Q: What does optB88-vdW//rev-vdW-DF2 give for the reaction AlH(acac)* → Al(acac)* + H* on Co(0001) (acac: acetylacetonate) (remark: the same calculation in rev-vdW-DF2 missed its lab check)?
A: The reaction barrier measured from the adsorbed reactant is 0.07 eV.

Task: estimate the r²SCAN result for polar orthorhombic (Pca21) Hf0.5Zr0.5O2 with Lu on 6.25% of the cation sites and Ta on 6.25% of the cation sites (stress-free, one quasi-random Hf14Zr14Lu2Ta2O64 cell) (remark: not checked against measurements).
Answer: direction-averaged optical permittivity 4.89

Task: estimate the r²SCAN ΔSCF on r²SCAN+rVV10 geometries result for an N atom (bonded to N, and to Ru of the surface) of intact adsorbed N2 on Ru(0001), with a quarter layer of O in hcp hollows (2×2) (coverage 0.99 per nm²) (remark: not checked against measurements).
Answer: N 1s binding energy shift relative to N bonded to N in gas-phase N₂, after adding the work function of the adsorbate-free surface -4.38 eV, nitrogen 1s binding energy shift excluding final-state relaxation (measured from N bonded to one neighbouring N in N₂ vapour, aligned to the vacuum level by adding the adsorbate-free work function) 1.10 eV and final-state relaxation contribution to the N 1s chemical shift referenced to N bonded to N in the free N₂ molecule with the pre-adsorption surface work function added -5.48 eV

Task: estimate the RPBE//r²SCAN+rVV10 result for the etch step (*Si)SiCl3 → *SiCl + SiCl2(g) (SiCl2 leaving; once the site has reacted with 2 HCl) on silicon (100)-(2×1) with a single chlorine on each dimer atom (1.18 nm² cell) (remark: r2SCAN+rVV10 missed its lab check on barriers; includes the strain of a crowded layer).
Answer: activation energy 1.41 eV and reverse barrier from the adsorbed products 1.32 eV

Q: What does r²SCAN-D4//ωB97X-D3(BJ) give for the process GeCl₂(g) + e⁻ → GeCl(g) + Cl⁺(g) + 2e⁻ (remark: not checked against measurements)?
A: The 0 K thermochemical threshold energy is 17.14 eV.

Task: estimate the r²SCAN result for a Zn atom (bonded to 4 O; 2.61 Å from the defect) at interstitial H (charge -1; as a hydroxyl; nearest metals Ga at 2.4 Å, Zn at 2.6 Å, In at 3.0 Å, Ga at 3.1 Å and Zn at 3.3 Å) in amorphous In-Ga-Zn-O (In:Ga:Zn = 1:3:2) (remark: not checked against measurements; a learned potential made the glass; metals trap two of the electrons, and in HSE06 such forms are almost never as stable as charge +1; includes a lasting rearrangement of the glass; without the cell's charged background, about 0.2 eV higher per unit of positive charge; with the core hole its sign may differ).
Answer: Zn 1s binding energy shift in the initial-state approximation, relative to the Zn mean in the pristine film 0.16 eV and Zn 1s binding energy shift in the initial-state approximation, relative to the same atom without the defect 0.24 eV

Task: estimate the B2GP-PLYP-D3(BJ)//ωB97X-D3(BJ) result for gaseous ReH (name: rhenium monohydride) (remark: not checked against measurements).
Answer: IP_vert 7.46 eV, AIE 7.46 eV, vertical first electron affinity 0.62 eV and electron affinity (adiabatic) 0.69 eV

Q: What does ωB97M-V//ωB97X-D3(BJ) give for the gas-phase dissociative ionization e⁻ + MoCpMe2 → MoMe2 + Cp⁺ + 2 e⁻ (remark: not checked against measurements; a ground state's spin is unsure)?
A: The 0 K thermochemical threshold energy is 11.66 eV.

Task: estimate the PBE0-D3(BJ)//ωB97X-D3(BJ) result for the dissociation of gaseous BCl(NH₂) into BCl and NH₂ (remark: not checked against measurements).
Answer: bond dissociation energy D_0 4.32 eV

Q: What does ωB97X-D3(BJ) give for gaseous SO2(OH)⁺ (singlet, cation of: hydroxodioxosulfur)?
A: The Hirshfeld charge on S is 0.84 e, the lowest Hirshfeld charge on a terminal O atom bonded to the central S is -0.07 e, the highest Hirshfeld charge on a terminal O atom bonded to the central S is -0.05 e and the Hirshfeld charge on the hydroxyl group is 0.27 e.

Task: estimate the RPBE//rev-vdW-DF2 result for cyclic CCH₂CH₂CHCCH₂CH₂CH adsorbed on the Ir(111) surface (remark: the same calculation in rev-vdW-DF2 missed its lab check).
Answer: E_form using CH₄ gas and H₂ gas as references 9.46 eV

Q: What does ωB97M-V//ωB97X-D3(BJ) give for gas-phase negative ion formation via e⁻ + HfH₂ → HfH⁻ + H (remark: not checked against measurements; spin-contaminated)?
A: The 0 K thermochemical threshold energy is 2.67 eV.

Q: What does HSE06 on r²SCAN+rVV10 geometries give for monoclinic Hf₀.₅Zr₀.₅O₂ (P21/c) alloyed with Ge at 6.25% of the metal sites (clamped to the polar phase's (001) plane at -3% biaxial strain, in its own lowest orientation, one quasi-random Hf15Zr15Ge2O64 cell) (remark: not checked against measurements)?
A: The energy referenced to the polar Pca21 film is -66.5 meV per formula unit.

Q: What does ωB97M-V//ωB97X-D3(BJ) give for gaseous TaBr (name: tantalum monobromide) (remark: a ground state's spin is unsure)?
A: The ΔE_relax (cation, neutral geometry → cation geometry) is -0.08 eV.

Q: What does r²SCAN give for a peroxide defect (q = +2) formed by hole self-trapping in amorphous In-Ga oxide with In:Ga = 2:1 (charge +2, as a peroxide ion, with O bonded to Ga at 1.92 Å, Ga at 2.19 Å, and O bonded to Ga at 2.00 Å, Ga at 2.01 Å) (remark: a learned potential made the glass)?
A: The bond length d(O-O) is 1.475 Å, the highest local vibrational mode frequency of the defect (harmonic, frozen host) is 891 cm⁻¹ and the average Bader effective charge of the O in question is -0.71 e.

Task: estimate the ωB97M-V//r²SCAN+rVV10 with a CCSD(T) cluster correction result for the reaction NH2(g) + H* → NH3(g) (abstraction by a radical) at a surface Si atom at a step's edge on H-covered (000-1) surface of the 4H polytype of SiC, with bilayer steps (2.62 nm² cell) (remark: r2SCAN+rVV10 missed its lab check on barriers; no saddle was found).
Answer: effective energy barrier including the desorption step (largest climb from any state to any later state) 0.24 eV

Task: estimate the PBE0-D3(BJ)//ωB97X-D3(BJ) result for the gas-phase abstraction Ir(MeCp)(chd) + Cl → Ir(cyclo[C(CH2)CHCHCHCH])(chd) + HCl (chd: 1,3-cyclohexadiene) (remark: the same calculation in ωB97M-V missed its lab check on transition metals' reaction enthalpies).
Answer: H(products) − H(reactants) at 298 K -51.2 kJ mol⁻¹

Task: estimate the r²SCAN result for an O atom (bonded to 1 In, 1 Ga and 1 Zn; 3.73 Å from the defect) at interstitial H (charge +1; as a hydroxyl; nearest metals Ga at 2.5 Å, Ga at 2.7 Å, In at 2.8 Å, Ga at 3.3 Å and Ga at 3.9 Å) in amorphous InGaZnO₄ with a low mass density of 4.75 g cm⁻³ (remark: not checked against measurements; a learned potential made the glass; includes a lasting rearrangement of the glass; without the cell's charged background, about 0.2 eV higher per unit of positive charge; with the core hole its sign may differ).
Answer: O 1s binding energy shift in the initial-state approximation, relative to the O mean in the pristine film 0.33 eV and O 1s binding energy shift in the initial-state approximation, relative to the same atom without the defect -0.13 eV

Task: estimate the r²SCAN result for a Zn atom (neighbours O at 1.91, 1.92, 1.95 and 2.12 Å; nearest metal Zn at 2.75 Å) in Ga-Zn-O in the amorphous phase (Ga:Zn at. ratio 1:2) (defect-free, quenched sample 2) (remark: not checked against measurements; a learned potential made the glass).
Answer: Zn 1s binding energy shift in the initial-state approximation, relative to the Zn mean in the pristine film 0.05 eV

Q: What does r²SCAN give for an oxygen divacancy in theta-Al₂O₃ (in its lowest form at each charge) (remark: not checked against measurements)?
A: The P_min (q = 0), lowest principal value of the elastic dipole tensor Pij (P > 0 for expansion) is -12.1 eV, the second-largest principal component of the elastic dipole tensor for charge state 0 (positive if the defect expands the lattice) is -2.7 eV and the maximum eigenvalue of the elastic dipole tensor Pij for q = 0 (positive = expansive) is -1.2 eV.

Q: What does HSE06 on r²SCAN geometries give for a Zn atom (neighbours O at 1.93, 1.98 and 1.98 Å; nearest metal Ga at 2.85 Å; 1.85 Å from the defect) with the most spin in its sphere at an O vacancy (charge +1; the missing O was bonded to 1 In, 1 Ga and 1 Zn; nearest metals Zn at 1.8 Å, In at 1.9 Å, Ga at 2.4 Å, Zn at 3.0 Å and In at 3.3 Å) in amorphous In-Ga-Zn-O (In:Ga:Zn = 2:1:2) (remark: a learned potential made the glass; this form is never the stable one in HSE06)?
A: The s contribution to the local spin moment in the PAW sphere is 0.063 electrons, the l = 1 projected spin population in the atom's PAW augmentation sphere is 0.054 electrons and the nd↑ − nd↓ in the atom's PAW sphere is 0.001 electrons.

Q: What does B2GP-PLYP-D3(BJ)//ωB97X-D3(BJ) give for electron-impact ion-pair formation from gas-phase CH₄ giving CH₃⁺ and H⁻ (remark: not checked against measurements)?
A: The 0 K thermochemical threshold energy is 13.63 eV.

Q: What does ωB97X-D3(BJ) give for gaseous SiH2(SMe2)⁺ (doublet, cation of: (dimethyl sulfide)dihydridosilicon)?
A: The E_ZPE is 2.564 eV.

Q: What does LDA + Landauer transport give for the bcc Mo(110) / 44.3 O atoms per nm² / bcc W(110) junction (listed from the bottom up, strained by up to 0.3%, close-packed rows parallel) (remark: the same calculation in r2SCAN missed its lab check on sharp joins of pure metals; an idealized interface; its magnetic state is unsure; a lower structure may exist)?
A: The spin-up RA product is 12.4 fΩ m² and the RA_↓ is 12.2 fΩ m².

Task: estimate the PBEsol on r²SCAN+rVV10 geometries result for an isolated slab with 6 metal-atom layers built from bulk P21/c Hf₀.₅Zr₀.₅O₂ in the (100) orientation (Hf and Zr in alternate planes, 1×2 cell, bare) (remark: not checked against measurements).
Answer: E_surf (mean of both faces) 1.70 J/m^2, energy measured from that of the bulk P21/c monoclinic structure 484.3 meV per cation and absolute vacuum-level difference between the two surfaces 0.00 eV

Task: estimate the RPBE//rev-vdW-DF2 result for ring-opening reaction of cyclo[CCH(O)CHCCHCH]* to adsorbed CHCCHCHCCHO over W(110).
Answer: reaction barrier measured from the adsorbed reactant 0.28 eV

Task: estimate the transition-state theory with Eckart tunneling on PW6B95-D3(BJ)//ωB97X-D3(BJ) result for the gas-phase ligand exchange ReF6 + Si2H6 → ReHF5 + SiH3SiH2F (remark: not checked against measurements; strong spin-orbit coupling is left out).
Answer: log₁₀ of the rate coefficient in cm³ molecule⁻¹ s⁻¹ at 100 °C in the high-pressure limit -23.9, log₁₀ of the rate coefficient in cm³ molecule⁻¹ s⁻¹ at 200 °C in the high-pressure limit -21.9, log₁₀ of the rate coefficient in cm³ molecule⁻¹ s⁻¹ at 300 °C in the high-pressure limit -20.5 and log₁₀ of the rate coefficient in cm³ molecule⁻¹ s⁻¹ at 400 °C in the high-pressure limit -19.5

Task: estimate the r²SCAN with HSE06 band edges + a polaron self-interaction correction result for Sn on Si's site in α-quartz SiO2 (P3221) (in the growth that favours it most, with chemical potentials relative to the elements of 0 eV for Sn and -3.45 eV for Si) (remark: not converged with the cell's size; not checked against measurements).
Answer: formation energy at the VBM for charge state +1 0.71 eV

Task: estimate the harmonic transition-state theory on r²SCAN+rVV10//rev-vdW-DF2 result for H loss from adsorbed HCO to give CO* and H* on β-Mo₂N(001) with Mo/N termination (remark: the same calculation in rev-vdW-DF2 missed its lab check on barriers).
Answer: log10 k_fwd (s⁻¹) at 200 °C 10.7, log10 k_fwd (s⁻¹) at 300 °C 11.2, log10 k_fwd (s⁻¹) at 400 °C 11.5 and log10 of the reverse rate coefficient in s⁻¹ per surface site at 300 °C, for unit coverages of the reacting species 8.5

Task: estimate the ωB97X-D3(BJ) result for the gas-phase oxygen atom transfer (OAT) reaction of RhCl(CO)₂ with N₂O forming RhOCl(CO)₂ and N₂.
Answer: new Rh–O bond length in the first product 1.78 Å, Rh–O Mayer bond order in the first product (new bond) 1.43 and q_Rh (Hirshfeld, product 1) 0.32 e

Task: estimate the PBE0-D3(BJ)//ωB97X-D3(BJ) result for the ionizing electron–Co(CO)₂ collision in the gas phase that yields the Co(CO) cation, a neutral CO fragment and 2 free electrons (remark: not checked against measurements).
Answer: 0 K thermochemical threshold energy 8.61 eV

Q: What does transition-state theory on r²SCAN+rVV10 give for the reaction Al-O + NH3 → Al-NH2 + H-O of one molecule with one Al-O bond in amorphous-phase HfAl₂O₅ (at one 1.8 Å bond picked for a low transition state, with the attacked Al bonded to 4 O, and the leaving O to 3 Al at angles of 120° and 131° to the bond) (remark: not checked against measurements; a learned potential made the glass; other bonds change too; may be several orders of magnitude too high; the search is unsure in glasses with a metal; includes a lasting rearrangement of the glass; no tunnelling or back reaction)?
A: The log10(r/s⁻¹) for the per-bond rate r at 25 °C and an equilibrium gas pressure of 1 bar is -5.1.